Simulation summary

Within optB88-vdW, orthorhombic Hf2CSi (No. 59) (under an applied pressure of 12 GPa) is found to have a density of states within about 0.2 eV of the Fermi level of 0.212 states/eV per atom.